HSE run on BiPb2NaO6 [R3] finished: calculated band gap = 1.59 eV
r²SCAN run on GaZnZr6 [Pm-3], (110) facet finished: work function = 3.55 eV
r²SCAN+rVV10 run on PtZr3C [Pnma] finished: density = 8.97 g/cm^3, energy relative to competing phases = 10 meV per atom, cohesion energy = 7.29 eV per atom, density of states at the Fermi level = 0.29 per eV per atom
r²SCAN+U run on TiZr7Fe8Ca12Si4O48 [P-1] finished: cell volume per atom = 12.5 Å^3/atom